Simulation summary

Within SevenNet-0 (machine-learned potential), Ni3Si5As [P3m1] is found to have a V/N of 14 Å³ per atom.
LuTlSe2 [R-3m] was studied in GGA-PBEsol, where its V/N equals 27 Å³ per atom.
Within GGA-PBE, CuPt-ordered Ga2PAs [R3m] is found to have a V/N of 22 Å³ per atom.
Within GGA-PBE, Ta2WZrSi4 [Pmm2] is found to have a V/N of 16 Å³ per atom.